crystal; symmetry; method; ΔE_f [eV/atom]
Mn₈B₃C; P422; GGA-PBEsol; -0.36